First-principles data

Within r²SCAN shifted to the HSE06 gap, ordered AgTa₀.₅Nb₀.₅O₃ in P2₁2₁2 is found to have a photon energy hν at the 1 per micron onset of direct absorption of 3.27 eV, a theoretical absorption onset relative to the band gap of 0.08 eV, a photon energy hν at the 10 per micron onset of direct absorption of 3.77 eV, a linear absorption coefficient (direct transitions, 589 nm) of 0.00 per μm and an ideal PCE at 0.5 μm absorber thickness (direct transitions only) of 2.3 %.
Ce₃Na₃PaS₈ in R3̄m was studied in r²SCAN+rVV10, where its saturation magnetisation μ_0M_s equals 0.12 T.
Within r²SCAN+rVV10, C₈H₁₀BrN₃O₂ in Cc is found to have a formation energy per atom of -0.30 eV per atom.
Within DFT-r2SCAN, Rh₈Ta in I4/mmm is found to have a formation energy per atom of -0.27 eV per atom.
CoGaHo in Pnma was studied in DFT-r2SCAN, where its Ho 5d orbital occupancy per atom equals 2.2, its Ho 5d-band center vs. EF (occupied states) equals -2.26 eV, its Co 3d orbital occupancy per atom equals 7.8, its Co 3d-band center vs. EF (occupied states) equals -1.93 eV, its Ga 4s orbital occupancy per atom equals 1.2 and its Ga 4s-band center vs. EF (occupied states) equals -6.76 eV.
Within DFT-r2SCAN, Al₈La₃Zn₃ in Immm is found to have an average volume per atom of 20.6 Å^3/atom.
Within DFT-r2SCAN, LiO₁₄P₄Ru₂ in P1̄ is found to have a theoretical band gap Eg of the nonmetallic spin channel of 2.38 eV.
ScRhCuZn in I-4m2 was studied in DFT-r2SCAN, where its EFG Vzz (Cu) equals 2.19 ×10²¹ V/m², its (Vxx − Vyy)/Vzz at the Cu site equals 0.00, its Cu quadrupolar coupling constant CQ (absolute value) equals 11.6 MHz, its highest Cu NQR frequency equals 5.82 MHz, its EFG Vzz (Zn) equals -2.13 ×10²¹ V/m² and its (Vxx − Vyy)/Vzz at the Zn site equals 0.00.
Within DFT-r2SCAN, C₃Ta₂Zr in Immm is found to have a bulk modulus of 302 GPa.
F₈HfMn₂ in C2/m was studied in r²SCAN+U, where its E above hull equals 45 meV/atom, its crystal density equals 5.07 g/cm³ and its formation energy per atom including spin-orbit coupling equals -3.424 eV per atom.
Ag₃GaLa₃ in C2/m was studied in DFT-r2SCAN, where its average volume per atom equals 26.9 Å^3/atom.
Ga₄Ir₄Sr₃ in I4̄3m was studied in DFT-r2SCAN, where its elastic modulus c11 equals 172 GPa, its elastic modulus c12 equals 77.5 GPa and its elastic modulus c44 equals 44.2 GPa.